First-principles data

r2SCAN meta-GGA gives tetragonal ErNbO₄ (I-4m2, no. 119) (+4.5% biaxial strain in the (001) plane) a net spin moment of 0.5 μ_B/atom.
PBE+U predicts that a 2D sheet of CoBrCl has a net spin moment of 1.0 μ_B/atom.